Computed values

| compound | space group | system | theory | remark | result |
|---|---|---|---|---|---|
| RbKCdS₂ | I4̄m2 | - | TASK | - | hole effective mass m_h* harmonically averaged over directions 2.204 m0 |
| ilmenite CdSnO₃ | - | - | r2SCAN meta-GGA | - | E_form -1.7 eV/atom |
| HfNbAsP | P6̄m2 | - | rSCAN | - | computed bandgap 0.0 eV |
| CuAuIn₄ | P4/mmm | - | PET-OMat-S (machine-learned potential) | - | E_form -0.1 eV/atom |
| LaAuO3 | Ama2 | - | r2SCAN meta-GGA | - | computed bandgap 2.2 eV |
| HfTa2Pt2S10 | C2/m | -0.75% biaxial strain in the (100) plane | rVV10 | - | volume 20 Å3/atom |
| HfTa₂W₃C₆ | P4mm | - | r2SCAN meta-GGA | - | E_form -0.3 eV/atom |
| Sr2Ru2NiIrAs4 | C222 | -3.6% biaxial strain in the (010) plane | PET-OMat-S (machine-learned potential) | without LO-TO splitting | top zone-centre optical mode 288 cm⁻¹ |
| AuLi₂Zn | F4̄3m | - | WC | - | volume 14 Å3/atom |
| Ti3NbRu4 | Pmmm | - | r2SCAN meta-GGA | - | density of states within about 0.2 eV of the Fermi energy 0.390 states/eV per atom |
| CBrN | Pmmn | - | HSE06+BSE | - | E_b (lowest direct exciton) 2.455 eV; lowest dipole-allowed exciton energy 4.082 eV; refractive index at 589 nm including excitonic effects 1.756 |
| CsIrTe₂ | R3̄m | +1.5% uniaxial strain along [0001] | DD-r2SCANH | - | computed bandgap 1.6 eV |